{"formula": "In6 Sb3 Se1 Te2", "sg": "C2/m", "xc": "GGA-PBEsol", "formation energy [eV per atom]": -0.19}
{"formula": "Cs4Cu2AuAg intermetallic", "sg": "Pmm2", "xc": "AM05", "remark": "doubtful: it relaxed to a cell whose proportions differ from the given one's by over 8%", "formation energy [eV per atom]": 0.16}